Computed values

LDA predicts that orthorhombic Rh3Pd3Zn3In2Ga in Cmm2, #35 (remark: doubtful: it includes the strain energy of another functional's geometry) has a mixing energy relative to RhPdZnGa and RhPdZnIn in the P4mm structure of 18.96 meV atom⁻¹.